{"compound": "an isolated pair of neutral Ba and Lu atoms", "system": "lowest electronic state found, classical scattering by the repulsive part of the potential, by centre-of-mass energy", "method": "scalar-relativistic LDA", "remark": "not checked against measurements", "momentum-transfer cross section (at 100 eV) [Å²]": 5.74, "momentum-transfer cross section (at 300 eV) [Å²]": 3.66, "momentum-transfer cross section (at 1000 eV) [Å²]": 2.09, "momentum-transfer cross section (at 3000 eV) [Å²]": 1.18}
{"compound": "an isolated pair of neutral Mo and Xe atoms", "system": "lowest electronic state found, classical scattering by the repulsive part of the potential, by centre-of-mass energy", "method": "scalar-relativistic CCSD(T)", "remark": "not checked against measurements; less sure, as one determinant describes the pair poorly", "momentum-transfer cross section (at 100 eV) [Å²]": 5.80, "momentum-transfer cross section (at 300 eV) [Å²]": 3.63, "momentum-transfer cross section (at 1000 eV) [Å²]": 1.96, "momentum-transfer cross section (at 3000 eV) [Å²]": 1.06}
{"compound": "an isolated pair of neutral Si and Cl atoms", "system": "lowest electronic state found, classical scattering by the repulsive part of the potential, by centre-of-mass energy", "method": "scalar-relativistic Hartree-Fock", "remark": "not checked against measurements", "momentum-transfer cross section (at 100 eV) [Å²]": 3.21, "momentum-transfer cross section (at 300 eV) [Å²]": 1.69, "momentum-transfer cross section (at 1000 eV) [Å²]": 0.748, "momentum-transfer cross section (at 3000 eV) [Å²]": 0.311}
{"compound": "F–Na pair (neutral atoms, isolated)", "system": "classical trajectories on the repulsive branch of the lowest potential curve found, at the stated c.m. energy", "method": "scalar-relativistic MP2", "remark": "not checked against measurements", "momentum-transfer cross section (at 100 eV) [Å²]": 1.90, "momentum-transfer cross section (at 300 eV) [Å²]": 0.932, "momentum-transfer cross section (at 1000 eV) [Å²]": 0.408, "momentum-transfer cross section (at 3000 eV) [Å²]": 0.156}
{"compound": "an isolated pair of neutral K and As atoms", "system": "lowest electronic state found, classical scattering by the repulsive part of the potential, by centre-of-mass energy", "method": "scalar-relativistic LDA", "remark": "not checked against measurements", "momentum-transfer cross section (at 100 eV) [Å²]": 3.84, "momentum-transfer cross section (at 300 eV) [Å²]": 2.26, "momentum-transfer cross section (at 1000 eV) [Å²]": 1.10, "momentum-transfer cross section (at 3000 eV) [Å²]": 0.541}
{"compound": "Tl–Pb pair (neutral atoms, isolated)", "system": "classical trajectories on the repulsive branch of the lowest potential curve found, at the stated c.m. energy", "method": "scalar-relativistic ωB97M-V", "remark": "not checked against measurements", "momentum-transfer cross section (at 100 eV) [Å²]": 6.33, "momentum-transfer cross section (at 300 eV) [Å²]": 4.26, "momentum-transfer cross section (at 1000 eV) [Å²]": 2.52, "momentum-transfer cross section (at 3000 eV) [Å²]": 1.45}
{"compound": "an isolated pair of neutral Se and Tl atoms", "system": "lowest electronic state found, classical scattering by the repulsive part of the potential, by centre-of-mass energy", "method": "scalar-relativistic ωB97M-V", "remark": "not checked against measurements", "momentum-transfer cross section (at 100 eV) [Å²]": 5.05, "momentum-transfer cross section (at 300 eV) [Å²]": 3.29, "momentum-transfer cross section (at 1000 eV) [Å²]": 1.89, "momentum-transfer cross section (at 3000 eV) [Å²]": 1.03}
{"compound": "Cu–Se pair (neutral atoms, isolated)", "system": "classical trajectories on the repulsive branch of the lowest potential curve found, at the stated c.m. energy", "method": "scalar-relativistic PBE0", "remark": "not checked against measurements", "momentum-transfer cross section (at 100 eV) [Å²]": 3.60, "momentum-transfer cross section (at 300 eV) [Å²]": 2.32, "momentum-transfer cross section (at 1000 eV) [Å²]": 1.30, "momentum-transfer cross section (at 3000 eV) [Å²]": 0.661}
{"compound": "an isolated pair of neutral Br and Ag atoms", "system": "lowest electronic state found, classical scattering by the repulsive part of the potential, by centre-of-mass energy", "method": "scalar-relativistic ωB97M-V", "remark": "not checked against measurements", "momentum-transfer cross section (at 100 eV) [Å²]": 4.58, "momentum-transfer cross section (at 300 eV) [Å²]": 2.98, "momentum-transfer cross section (at 1000 eV) [Å²]": 1.68, "momentum-transfer cross section (at 3000 eV) [Å²]": 0.876}
{"compound": "Ga–Bi pair (neutral atoms, isolated)", "system": "classical trajectories on the repulsive branch of the lowest potential curve found, at the stated c.m. energy", "method": "scalar-relativistic CCSD(T)", "remark": "not checked against measurements", "momentum-transfer cross section (at 100 eV) [Å²]": 4.85, "momentum-transfer cross section (at 300 eV) [Å²]": 3.18}
{"compound": "In–Lu pair (neutral atoms, isolated)", "system": "classical trajectories on the repulsive branch of the lowest potential curve found, at the stated c.m. energy", "method": "scalar-relativistic LDA", "remark": "not checked against measurements", "momentum-transfer cross section (at 100 eV) [Å²]": 5.35, "momentum-transfer cross section (at 300 eV) [Å²]": 3.42, "momentum-transfer cross section (at 1000 eV) [Å²]": 1.98, "momentum-transfer cross section (at 3000 eV) [Å²]": 1.12}
{"compound": "P–W pair (neutral atoms, isolated)", "system": "classical trajectories on the repulsive branch of the lowest potential curve found, at the stated c.m. energy", "method": "scalar-relativistic r2SCAN", "remark": "not checked against measurements", "momentum-transfer cross section (at 100 eV) [Å²]": 3.99, "momentum-transfer cross section (at 300 eV) [Å²]": 2.47, "momentum-transfer cross section (at 1000 eV) [Å²]": 1.29, "momentum-transfer cross section (at 3000 eV) [Å²]": 0.661}
{"compound": "an isolated pair of neutral Co and Os atoms", "system": "lowest electronic state found, classical scattering by the repulsive part of the potential, by centre-of-mass energy", "method": "scalar-relativistic CCSD(T)", "remark": "not checked against measurements; less sure, as one determinant describes the pair poorly", "momentum-transfer cross section (at 100 eV) [Å²]": 3.99}
{"compound": "an isolated pair of neutral Mg and K atoms", "system": "lowest electronic state found, classical scattering by the repulsive part of the potential, by centre-of-mass energy", "method": "scalar-relativistic r2SCAN", "remark": "not checked against measurements", "momentum-transfer cross section (at 100 eV) [Å²]": 3.22, "momentum-transfer cross section (at 300 eV) [Å²]": 1.61, "momentum-transfer cross section (at 1000 eV) [Å²]": 0.716, "momentum-transfer cross section (at 3000 eV) [Å²]": 0.297}
{"compound": "Na–Mg pair (neutral atoms, isolated)", "system": "classical trajectories on the repulsive branch of the lowest potential curve found, at the stated c.m. energy", "method": "scalar-relativistic LDA", "remark": "not checked against measurements", "momentum-transfer cross section (at 100 eV) [Å²]": 2.29, "momentum-transfer cross section (at 300 eV) [Å²]": 1.25, "momentum-transfer cross section (at 1000 eV) [Å²]": 0.495, "momentum-transfer cross section (at 3000 eV) [Å²]": 0.198}
{"compound": "B–Sc pair (neutral atoms, isolated)", "system": "classical trajectories on the repulsive branch of the lowest potential curve found, at the stated c.m. energy", "method": "scalar-relativistic MP2", "remark": "not checked against measurements", "momentum-transfer cross section (at 100 eV) [Å²]": 1.88, "momentum-transfer cross section (at 300 eV) [Å²]": 1.02, "momentum-transfer cross section (at 1000 eV) [Å²]": 0.414, "momentum-transfer cross section (at 3000 eV) [Å²]": 0.159}